DFT results

Task: estimate the PBEsol on HSE06 geometries result for Ca on Hf's site next to F on O's site in monoclinic HfO2 (space group P21/c) (charge 0, spin 1/2, on the O site with 3 Hf at a mean 2.08 Å, about C1 symmetry, nucleus: O with 2 Hf at 2.04 to 2.12 Å, 1 O at 2.13 Å and 1 Ca at 2.35 Å, with the most spin) (remark: this charge is never the stable one).
Answer: isotropic ¹⁷O HFCC -29.8 MHz, ¹⁷O anisotropic hfi parameter (A∥ − a)/2 -78.5 MHz, nuclear quadrupole coupling constant of ¹⁷O -8.12 MHz and net unpaired spin inside the atomic Voronoi polyhedron 0.508 electrons

Task: estimate the PBE0-D3(BJ)/SMD//B3LYP-D4 result for the aqueous oxidation of the Si-H bond of Si(OH)-H on an edge of a ten-atom cage cut from silicon and capped with H, as on a (100) face (a cluster model of silicon) by H2O2 with F⁻ (3 further explicit waters, etchant at 1 mol/L, its parts already together, multistep oxidation) (remark: this method missed its lab check).
Answer: Δ‡G at 25 °C (greatest increase from the reactants or any preceding local minimum) 77.0 kJ/mol and common logarithm of the transition-state theory (TST) rate per bond per second with 1 molar pre-associated etchant at 25 °C -0.7

Task: estimate the DD-PBE0 on HSE06 geometries result for Mn on the Ga site (MnGa) in InGaZnO4 (space group P2/m, #10) (Ga and Zn ordered in rows, charge -1, spin 5/2, about Cs symmetry, nucleus: Mn with 5 O at 2.06 to 2.27 Å, part of the defect and with the most spin) (remark: transition-metal guests' couplings missed their lab check; the orbital term is left out, and may be large).
Answer: ⁵⁵Mn isotropic hyperfine coupling constant -149 MHz and dipolar part T of the ⁵⁵Mn hyperfine interaction (A∥ = a_iso + 2T) 0.79 MHz

Q: What does DFT-r2SCAN give for a Si dangling bond (backed by three O) with added SH near the interface of SiO2 on Si(110) (distance from interface 2 into the amorphous SiO2: 4.3 Å) (remark: one site in one model; shallow levels aren't counted; a lower structure may be missing)?
A: The defect charge stable across the Si bandgap is 0.00 e.

Q: What does PBE0-D3(BJ)//ωB97X-D3(BJ) give for the gas-phase dissociative electron attachment e⁻ + Mg(tBu)2 → Mg(tBu) + tBu⁻ (remark: not checked against measurements)?
A: The minimum energy thermochemically required for the reaction at 0 K is 1.94 eV.

Q: What does harmonic transition-state theory on optB88-vdW//rev-vdW-DF2 give for the decomposition of Al(CH3)Cl2* to Al(CH3)Cl* + Cl* on the Al/Co termination of CoAl(110) in the presence of preadsorbed aluminum (13.2 atoms/nm²) (0.91 nm² of surface per periodic cell) (remark: the same calculation in rev-vdW-DF2 missed its lab check on clean surfaces' barriers; a bond is so stretched that an adsorbate may be little more than its pieces; the saddle has no imaginary mode on a rigid slab; may be too fast, as any rise to the separated fragments isn't counted; a reactant or product has no intact minimum; further bonds break past the saddle)?
A: The log10 of the rate constant of the forward reaction in s⁻¹ at 200 °C is 8.5, the log10 of the rate constant of the forward reaction in s⁻¹ at 300 °C is 9.1 and the log10 of the rate constant of the forward reaction in s⁻¹ at 400 °C is 9.6.

Q: What does DFT-HSE06 give for Ge on Si's site next to interstitial Li in alpha-quartz SiO2 (space group P3221) (charge 0, spin 1/2, about C1 symmetry, nucleus: O with 1 Si at 1.61 Å, 1 Li at 1.83 Å and 1 Ge at 2.01 Å, 2.01 Å from the atom with the most spin) (remark: this charge is never the stable one)?
A: The isotropic ¹⁷O HFCC is -156 MHz, the ¹⁷O anisotropic hfi parameter (A∥ − a)/2 is -31.7 MHz, the nuclear quadrupole coupling constant of ¹⁷O is -3.50 MHz, the η_EFG is 0.83, the net unpaired spin inside the atomic Voronoi polyhedron is 0.194 electrons and the spin-up minus spin-down s occupation in the atom's PAW sphere is 0.018 electrons.

Q: What does r2SCAN+rVV10 give for La/K co-doped perovskite SrZrO3 (1 La_Sr + 1 K_Sr per 8 f.u.) (Pm-symmetry configuration, lowest in energy of those found, stress σ = 0) (remark: not checked against measurements)?
A: The O contribution to the valence band maximum is 0.96, the Zr weight at the conduction band minimum (CBM) is 0.83, the O weight at the conduction band minimum (CBM) is 0.07 and the Sr weight at the conduction band minimum (CBM) is 0.07.

Task: estimate the harmonic transition-state theory on optB88-vdW//rev-vdW-DF2 result for the reaction HfHCp(NH)* → HfH(Cp)* + NH* on Hf/N-terminated HfN(100) (remark: the same calculation in rev-vdW-DF2 missed its lab check on barriers).
Answer: log10 of the rate constant of the forward reaction in s⁻¹ at 200 °C -11.3, log10 of the rate constant of the forward reaction in s⁻¹ at 300 °C -7.1, log10 of the rate constant of the forward reaction in s⁻¹ at 400 °C -4.1 and log₁₀(k_−1/s⁻¹), reverse step, per site with θ = 1 for each reacting adsorbate, T = 300 °C 8.9

Q: What does PBEsol on HSE06 geometries give for interstitial W (W_i) in GaAs (charge +3, spin 3/2, about Td symmetry, nucleus: As with 4 Ga at 2.44 to 2.45 Å, 8.52 Å from the atom with the most spin, mean of 12 alike) (remark: the isotropic part lacks core polarization; in a test radical the isotropic part was over 25% off the all-electron value)?
A: The ⁷⁵As isotropic hyperfine coupling constant a_iso is 1.15 MHz and the b(⁷⁵As) (anisotropic hf term, A∥ = a + 2b) is 0.50 MHz.

Q: What does DD-r2SCAN give for the B-Si pair (BSi–SiN) in beta-Si3N4 (space group P63/m, #176) (3-fold Si-coordinated N site, mean distance 1.73 Å, total magnetic moment 0 μB for q = 0 and 1 μB for q = -1) (remark: the same atoms are lower as another defect; one charge is never the lowest (negative U); such values missed their lab check)?
A: The 0 K emission peak width (FWHM) for capture of a VBM hole by the -1 charge state is 0.45 eV.

Q: What does DFT-r2SCAN give for the Al-Ge pair (AlY–GeY) in C-type Y2O3 (charge -1, on the Y site with 6 O at 2.25 to 2.33 Å and the Y site with 6 O at 2.28 Å, atom: O with 1 Al at 1.80 Å and 2 Y at 2.28 to 2.40 Å, 1.8 Å from the defect)?
A: The QTAIM atomic charge of O in the ground state is -1.56 e and the defect-induced change in the Bader charge on oxygen is -0.09 e.

Task: estimate the r2SCAN with HSE06 band edges result for interstitial Pd (Pd_i) in MgZnO2 (space group Pmc21, #26) (alloy with ordered site occupancies, growth conditions best suited to forming the defect, μ_Pd − μ_Pd(elemental) = 0 eV) (remark: a lower state may be missing; the defect may not keep this charge in a larger cell; an unsure finite-size correction; not checked against measurements).
Answer: defect formation energy at the valence band maximum (q = +4) 0.16 eV

Task: estimate the DFT-r2SCAN result for an In atom (neighbours O at 2.07, 2.10, 2.12 and 2.20 Å; nearest metal In at 3.13 Å; 2.05 Å from the defect) with the most spin in its sphere at an O vacancy with one H 3.6 Å away (charge 0; as H on metal; the missing O was bonded to 1 In, 1 Ga and 1 Zn; the metals nearest to the vacant site are In at 1.9 Å, In at 2.0 Å, In at 2.1 Å, In at 3.3 Å and In at 3.8 Å) in non-crystalline In–Ga–Zn oxide with [In]:[Ga]:[Zn] = 2:1:2 (remark: not checked against measurements; a learned potential made the glass; this method's Ga and In couplings were 30 to 70% too small in two measured radicals; the isotropic part lacks core polarization; this form is never the stable one in HSE06).
Answer: Fermi contact term for ¹¹⁵In 1930 MHz, ¹¹⁵In HFCC (smallest-magnitude principal component) 1878 MHz, ¹¹⁵In HFCC (intermediate-magnitude principal component) 1881 MHz and ¹¹⁵In hyperfine coupling tensor principal component (largest in magnitude) 2029 MHz

Task: estimate the ωB97M-V//r2SCAN+rVV10 result for the reaction Hf(C2H5)* + F* + Zn(C2H5)2(g) → Hf(C2H5)2* + ZnF(C2H5)(g) at a top Hf atom (originally bonded to 6 F) on HfF4(-111) (1.78 nm² cell) (remark: not checked against measurements).
Answer: ΔE_rxn for the ligand-uptake step 1.13 eV

Task: estimate the r2SCAN+rVV10 result for acetic acid adsorbed on fluorinated α-Al2O3(1-102), with 8.2 terminal F and 8.2 bridging F per nm² (adsorbed without dissociation, 0.82/nm²) (remark: the surface is metastable, as it has a lower form; a bond of the surface opens).
Answer: shortest bond from adsorbate O to surface Al 1.76 angstrom, shortest donor-H-to-acceptor distance in O-H···F hydrogen bonds from the adsorbate 1.61 angstrom, largest-magnitude change in C-O bond length on adsorption (signed) -0.071 angstrom, largest-magnitude change in O-H bond length on adsorption (signed) 0.029 angstrom and largest change in C–C bond distance upon adsorption -0.025 angstrom

Q: What does r2SCAN on r2SCAN+rVV10 geometries give for an Al atom (in C4H10Al; bonded to 2 C, and to 2 O of the surface) of reacted AlEt3 (split into C4H10Al (on Cu and O) and C2H5O (with O from the slab, with no bond to the surface)) on bare, unpassivated (111) Cu2O (areal coverage of 0.81 per square nanometer) (remark: another termination may be more stable; the surface is metastable, as it has a lower form; other products may be lower)?
A: The atoms-in-molecules (AIM) charge on Al in the ground state is 2.36 e, the Bader atomic charge q(Al) in the core-hole final state, hole charge counted is 2.54 e and the Bader electrons gained by the adsorbate upon core-hole creation (overestimates the charge transfer) is 0.28.

Task: estimate the DD-r2SCAN result for the Mg-Si pair (MgSi–SiC) in 4H-SiC (space group P63mc, #186) (Si on h and C on k, m = 2 μB at charge +2, m = 1 μB at charge +1, q = +2 in a metastable configuration) (remark: it has rearranged away from the named sites; one charge is never the lowest (negative U); such values missed their lab check).
Answer: lattice relaxation energy in charge state +2, starting from the relaxed structure of charge state +1 0.60 eV, HR factor, q = +2, starting at the q = +1 geometry 17, accepting-mode phonon energy ħΩ for charge state +2, along the +2/+1 configuration coordinate 31 meV, lattice relaxation energy in charge state +1, starting from the relaxed structure of charge state +2 0.77 eV, HR factor, q = +1, starting at the q = +2 geometry 20 and accepting-mode phonon energy ħΩ for charge state +1, along the +2/+1 configuration coordinate 34 meV

Task: estimate the HSE06 on r2SCAN+rVV10 geometries result for polar orthorhombic (Pca21) Hf0.5Zr0.5O2 with Ba on 3.12% of the cation sites and compensating vacancies on 1.56% of the O sites (clamped to the polar phase's (111) plane at -3% biaxial strain, in its own lowest orientation, one quasi-random Zr16Hf15BaO63 cell) (remark: not checked against measurements).
Answer: total energy relative to the ferroelectric orthorhombic (Pca2_1) film 0.0 meV per formula unit

Q: What does r2SCAN molecular dynamics give for a recoiling As atom in InGaAs2 (CuAu-ordered zinc blende structure, bonded to 2 Ga and 2 In, 144-atom cell at 0 K, kicked along [-1 0.89 0.53], 12° from pointing at a bonded neighbour, on a line that passes 0.5 Å from the Ga atom 2.4 Å ahead, one trajectory after a recoil of 10.9 eV)?
A: The kinetic energy of the primary knock-on atom at 679.79 fs is 0.02 eV.

Q: What does ωB97M-V/SMD//B3LYP-D4 give for the aqueous cleavage of the Ge-O bond of Ge(OH)3-OSiH3 (a cluster model of SiGe's oxide) by H3PO4 (1 further explicit water, etchant at 1 mol/L, associative path) (remark: this method missed its lab check)?
A: The G(reactant complex) − G(separated reactants) at 25 °C is 16.0 kJ/mol, the G_rel of the 1st TS (forming Ge–O bond, 25 °C, zero at separated reactants) is 21.6 kJ/mol, the free-energy difference at 25 °C (first intermediate, an adduct, minus separated reactants) is 13.9 kJ/mol, the Gibbs free energy of the second transition state (H transfer) relative to the separated reactants at 25 °C is 41.9 kJ/mol, the G_rel of intermediate 2 (adduct, 25 °C, reference: reactants at infinite separation) is 29.9 kJ/mol and the free energy at 25 °C of the third activated complex (cleavage of the Ge-O bond) with the separated reactants taken as zero is 36.4 kJ/mol.

Q: What does harmonic transition-state theory on RPBE//rev-vdW-DF2 give for the reaction NiCl2* → NiCl* + Cl* on Ni-terminated δ-Ni2Si(100) (axes b < a < c) precovered with 5.7 I per nm² (1.05 nm² cell) (remark: it may split as it lands; the barrier may be too low, as DFT didn't follow the whole path)?
A: The log10 of the rate constant of the forward reaction in s⁻¹ at 200 °C is 3.6, the log10 of the rate constant of the forward reaction in s⁻¹ at 300 °C is 5.1 and the log10 of the rate constant of the forward reaction in s⁻¹ at 400 °C is 6.2.

Q: What does rev-vdW-DF2 give for Al(iPr-amd)(C2H5) adsorbed on Al/Cu-terminated θ-CuAl2(101) (iPr-amd: N,N'-diisopropylacetamidinate) (remark: this method missed its lab check)?
A: The reaction energy to form it from solid aluminum and gaseous CH4, NH3 and H2 is 5.64 eV.

Q: What does r2SCAN on HSE06 geometries give for N on O's site next to Ta on Hf's site in HfZrO4 (space group Pc) (polar orthorhombic phase, Hf and Zr in alternate (001) planes, charge -1, spin 1/2, on the O site with 2 Hf and 2 Zr at a mean 2.19 Å, about C1 symmetry)?
A: The total spin-up minus spin-down population of the Hf atoms is 0.03 electrons, the total spin-up minus spin-down population of the N atoms is 0.01 electrons, the total spin-up minus spin-down population of the O atoms is 0.22 electrons, the total spin-up minus spin-down population of the Ta atoms is 0.59 electrons and the total spin-up minus spin-down population of the Zr atoms is 0.15 electrons.

Q: What does HSE06 on r2SCAN geometries give for an O atom (bonded to 2 In and 1 Ga at 1.82 to 2.15 Å) in amorphous In-Ga oxide (In:Ga = 3:1) (defect-free, quenched sample 7) (remark: such values missed their lab check; a learned potential made the glass; the sign means little, as η is near 1)?
A: The ¹⁷O quadrupolar coupling constant C_Q is 3.72 MHz.

Q: What does r2SCAN+rVV10 give for a tetragonal P4mm PbZr0.5Ti0.5O3(001) ferroelectric capacitor with V(001) electrodes under short-circuit boundary conditions (17 cation planes thick, ending in (Zr,Ti)O2, ordered alloy, bcc V strained to fit the film, abrupt single-domain model, at the interface that the polarization points toward) (remark: not checked against measurements; the electrode is strained by up to 5.3%)?
A: The number of contacts from film O to electrode V, normalized by interface area is 12.6 per nm², the closest O(film)···V(electrode) contact is 2.06 angstrom, the mean contact distance between the film's oxygen and the electrode's vanadium atoms is 2.06 angstrom, the number of contacts from film Ti to electrode V, normalized by interface area is 15.7 per nm², the closest Ti(film)···V(electrode) contact is 2.72 angstrom and the mean contact distance between the film's titanium and the electrode's vanadium atoms is 2.85 angstrom.

Task: estimate the B3LYP-D4/C-PCM result for the first transition state of Si-O bond breaking in the aqueous etching of SiO2 by HF (modeled with the SiF3-OSi(OH)3 cluster) (1 further explicit water, etchant at 1 mol/L, associative path; at this point: Si-F forms and H transfer).
Answer: distance between the central Si and the leaving O 1.599 angstrom, imaginary-mode frequency ν_i (magnitude) 248 1/cm, forming Si–F bond distance 2.215 angstrom and angle between the incoming and leaving groups at the reaction center 83 degrees

Task: estimate the r2SCAN+rVV10 result for a shorted capacitor of wurtzite Al0.67Sc0.33N (0001) between Ru(0001) electrodes (8 cation planes thick, ordered alloy with zigzag chains of the rarer cation, hcp Ru strained to fit the film, abrupt single-domain model, with 2/3 N added for each outermost cation at its top interface, polarized toward the top interface, at the interface that the polarization points toward) (remark: not checked against measurements).
Answer: distance between the film's outermost cation plane and the first electrode plane 3.00 angstrom, buckling of the first electrode layer 0.14 angstrom, Q_Bader/A of the electrode's nearer half 3.30 e/nm², average Bader charge of the film's outermost N atoms -1.80 e and maximum vertical offset Δz of the film's N from its outermost cations (positive toward the electrode) 1.80 angstrom

Q: What does RPBE give for H diffusion along the Σ5(310)[001] STGB in fcc Ir (remark: the same calculation in r2SCAN missed its lab check)?
A: The activation enthalpy of diffusion in the [001] direction, including any defect formation enthalpy is 0.25 eV, the activation enthalpy of diffusion in the [1-30] direction, including any defect formation enthalpy is 0.09 eV, the change in diffusion activation energy from bulk to boundary (direction of lowest activation energy) is -0.23 eV and the difference between grain-boundary and bulk activation energies plus segregation energy (lowest-barrier direction) is -0.95 eV.

Q: What does LAK on r2SCAN geometries give for a Zn atom (bonded to 4 O; 3.64 Å from the defect) at interstitial H (charge -1; as a hydroxyl; nearest metals Zn at 2.4 Å, Zn at 2.5 Å, Zn at 2.5 Å, Zn at 2.8 Å and Zn at 3.1 Å) in gallium zinc oxide (amorphous, 1 Ga per 5 Zn) (remark: such values missed their lab check; a learned potential made the glass; it may ionize in a larger cell; metals trap two of the electrons, and in HSE06 such forms are almost never as stable as charge +1; the sign means little, as η is near 1)?
A: The ⁶⁷Zn NMR quadrupolar coupling parameter C_Q is 19.2 MHz.

Q: What does BEEF-vdW on rev-vdW-DF2 geometries give for an ordered monolayer of the amine C6H7N (R-NH2 → RNH2*, R = phenyl) on Pd(111) (clean surface) (coverage 4.36 molecules nm⁻², 2 per surface cell) (remark: this kind of calculation missed its lab check; r2SCAN+rVV10's magnetism here may be an artefact; such changes were mostly too negative; not every molecule is bonded to the surface)?
A: The WF shift vs. uncoated substrate is -1.65 eV.

Q: What does LAK on r2SCAN geometries give for heavily cerium-doped ZnO (P63mc, 2.78% of the zinc replaced, 1.2×10²¹ dopant atoms/cm³) (periodic array of neutral dopants, undoped r2SCAN lattice, site symmetry m, no SOC) (remark: the same calculation in HSE06 missed its lab check; another form is close in energy, and other methods may prefer it)?
A: The Burstein–Moss shift of the undoped host at the same electron concentration in the rigid-band approximation is 1.319 eV, the rigid-band electron optical effective mass of the undoped host at equal carrier density is 0.469 m_e and the unscreened plasma energy of the undoped host in the rigid-band approximation at the same electron concentration is 1.86 eV.